Simulation summary

Q: What does r2SCAN meta-GGA give for Sr(K) in CaK2C2O6 [R-3m, #166] (25% Sr)?
A: The net spin moment of the cell is 1 μB and the largest spin moment on one atom is 0.178 μB.

Task: estimate the SevenNet-l3i5 (machine-learned potential) result for the (100) surface of CoSb2O6 [P42/mnm] (9.3 Å film).
Answer: surface energy 1.03 J/m²

Task: estimate the DFT (PBE) result for Ca2TiRuO6 [P4/mmm].
Answer: volume 11.8 Å³ per atom

Q: What does DFT (PBEsol) give for Ge substituting for Al (5-fold site) in SrAl4 [I4/mmm] (2.78% Ge)?
A: The density of states within about 0.4 eV of the Fermi level is 0.309 states/eV per atom.

Q: What does DFT (PBEsol) give for the (010) surface of AlBN2 [Cm, #8] (4.1 Å film)?
A: The ionization energy is 4.88 eV.

Q: What does HSE06@PBE give for the (001) surface of GeSnO4 [P21/c] (7.7 Å film)?
A: The ionization energy is 8.63 eV.

Q: What does PBE+D3 give for Se(P) (3-fold site) in Al5BN4P2 [P3m1, #156] (1 in 8) (remark: doubtful: it includes the strain energy of another functional's geometry)?
A: The substitution energy is 1.37 eV.

Task: estimate the revTPSS result for AlIn2BO6 [R32, #155] (remark: doubtful).
Answer: hole mass (harmonic mean over directions) 2.819 m_e

Q: What does DFT (PBE) give for the (001) surface of ordered Ge0.5Si0.5O2 [C2, #5] (6.3 Å film) (remark: doubtful: it includes the strain energy of another functional's geometry)?
A: The surface energy is 1.22 J/m².

Task: estimate the DFT (PBE) result for the (110) surface of CoFeB [Fmmm, #69] (7.2 Å film).
Answer: mean distance to the nearest neighbour 2.034 Å, distance between the film's outermost nuclei 6.438 Å and shortest distance between two atoms 1.922 Å

Q: What does DFT (PBE) give for the (010) surface of β-zirconium monosilicide [Cmcm, #63] (10.0 Å film)?
A: The surface energy is 1.99 J/m².

Q: What does PBE+D3(BJ) give for a sheet of Sb4Se3S3 [P2/m] (2 layers)?
A: The cleavage energy is 0.38 J/m².